DFT results

1. LaO2Sr (#129): DFT-PBEsol intrinsic resistivity at 300 K 32 micro-ohm cm
2. Pt2Ta (#63): DFT-PBEsol intrinsic resistivity at 300 K 23 micro-ohm cm